Computed values

Task: estimate the r2SCAN meta-GGA result for a (100)-oriented surface of Zn$_3$PtCa$_3$ (space group C2/m, no. 12) (outermost layer Ca, subsurface Zn).
Answer: outward relaxation of surface Ca atoms relative to the slab center -0.30 Å

Task: estimate the r2SCAN+rVV10 result for manganese phosphorus triselenide (space group C2/m, no. 12).
Answer: electron affinity E$_{EA}$ of the free-standing monolayer 4.09 eV, vertical distance between the top and bottom atoms of a layer 3.40 Å, strain ε of the layer when freed from the bulk 0.0 %, interlayer spacing in the crystal 6.76 Å and shortest interlayer contact 3.96 Å